Simulation summary

- orthorhombic ScHf₃ intermetallic (Cmcm, orthorhombic), (001) face: DFT (r2SCAN) work function φ 4.3 eV